Computed values

K$_2$BaAu$_4$ in Pmma was studied in r2SCAN meta-GGA, where its mass density equals 7.81 g cm⁻³, its energy relative to the most stable decomposition products equals 9 meV/atom, its atomisation energy per atom equals 3.02 eV/atom and its electronic density of states at the Fermi level N(E$_F$) equals 0.20 per eV per atom.
Within r2SCAN meta-GGA, KBa$_3$ZnTa$_3$N$_8$ in P2$_1$/c is found to have a mass density of 6.72 g cm⁻³, an energy relative to the most stable decomposition products of -5 meV/atom and an atomisation energy per atom of 5.57 eV/atom.
Within r2SCAN meta-GGA, Ni2GaSi in P-6m2 is found to have a mass density of 6.73 g cm⁻³, an atomisation energy per atom of 4.54 eV/atom and an electronic density of states at the Fermi level N(E$_F$) of 0.511 per eV per atom.
Within r2SCAN meta-GGA, ZrSn$_3$O$_8$ in Pmmm is found to have a mass density of 6.47 g cm⁻³, an energy relative to the most stable decomposition products of 21 meV/atom and an atomisation energy per atom of 5.50 eV/atom.